Computed values

orthorhombic ordered Mg1.5Zn0.5Pt (Pnma); DFT (r2SCAN); cell volume per atom 16.8 Å^3/atom
tetragonal CsF5HgRb2 (I4/mcm); DFT (r2SCAN); cell volume per atom 21.3 Å^3/atom